Q: What does HSE give for chalcopyrite CdSiAs2?
A: The smallest vertical energy difference, up to 5 eV, between the electron band and the next band near the conduction band edge in HSE06 is 0.22 eV.

Q: What does HSE give for ordered K0.5Li0.5NbSe2 (space group #164)?
A: The smallest vertical energy difference, up to 5 eV, between the electron band and the next band near the conduction band edge in HSE06 is 0.03 eV and the limited electron density-of-states effective mass (HSE06) is 2.75 m0.

Q: What does HSE give for SiP (space group #164)?
A: The smallest vertical energy difference, up to 5 eV, between the electron band and the next band near the conduction band edge in HSE06 is 0.17 eV and the limited electron density-of-states effective mass (HSE06) is 1.07 m0.

Q: What does HSE give for Pb7Bi4Se13 (space group #12)?
A: The smallest vertical energy difference, up to 5 eV, between the electron band and the next band near the conduction band edge in HSE06 is 0.16 eV.

Task: estimate the HSE result for Al2Si7C7N2 (space group Pmn21).
Answer: smallest vertical energy difference, up to 5 eV, between the electron band and the next band near the conduction band edge in HSE06 0.00 eV

Q: What does HSE give for CuCdAlTe3 (space group Cm)?
A: The smallest vertical energy difference, up to 5 eV, between the electron band and the next band near the conduction band edge in HSE06 is 0.83 eV.

Q: What does HSE give for CdHfF6 (space group #225)?
A: The smallest vertical energy difference, up to 5 eV, between the electron band and the next band near the conduction band edge in HSE06 is 1.78 eV.